| Crystal | Space group | Theory | Formation energy [eV per atom] |
|---|---|---|---|
| SrTa2O6 | P-31m | DFT (PBEsol) | -3.06 |
| LaYV2O8 | I-4m2 | r2SCAN+D3(BJ) | -3.28 |